DFT results

- Cd2Zn4STe5 [Cm, no. 8]: HSE06 mean atomic volume 29 A^3/atom
- La8Co3Pd [R-3m, no. 166]: MACE-MPA-0 (machine-learned potential) mean atomic volume 31 A^3/atom